## isolated Mn(ads) on biaxially strained Ti(0001) (ε = −3%, compressive)
GGA-PBEsol results
remark: the adatom is metastable, as it's lower once it enters or rearranges the surface; probably depends on the cell's size; functionals disagree on its spin; the clean slab's structure differs between functionals
adatom–Ti bond length (shortest) at the most stable site: 2.23 Å
height above the topmost atom of the clean surface at the most stable adsorption site: 1.06 Å
absolute Hirshfeld spin moment of the adatom at its most stable site: 0.00 μB